First-principles data

Rh2Al3 [P-3m1]
functional: DFT (r2SCAN)
lattice parameter along the a axis: 4.159 angstrom
unit-cell edge length c: 5.096 angstrom
density: 6.237 g/cm³
average nearest-neighbor distance: 2.500 angstrom